diffusion of the interstitial F along the Σ11 (113)[1-10] symmetric tilt grain boundary in fluorite NiSi2
functional: RPBE
remark: not checked against measurements; some host atoms leave their sites in the lowest form
energy of the defect at the boundary minus that of the same defect in bulk NiSi2: -2.24 eV